Q: What does r2SCAN molecular dynamics give for the recoil ejection of Ge from the surface of Ge(111), with one H on each top Ge atom (kick along the outward normal to the Ge atom, which has 4 Ge-Ge bonds to the surface and lies 2.34 Å below the highest atom, 1.25 nm² cell at 0 K, one trajectory after a recoil of 11.12 eV)?
A: The magnetisation integrated within the Ge's atomic spheres at t = 9.72 fs is 0.00 μ_B, the magnetisation integrated within the Ge's atomic spheres at t = 20.49 fs is 0.00 μ_B, the magnetisation integrated within the Ge's atomic spheres at t = 29.98 fs is 0.22 μ_B, the magnetisation integrated within the Ge's atomic spheres at t = 41.74 fs is 0.06 μ_B, the magnetisation integrated within the Ge's atomic spheres at t = 54.09 fs is 0.01 μ_B and the magnetisation integrated within the Ge's atomic spheres at t = 65.04 fs is 0.02 μ_B.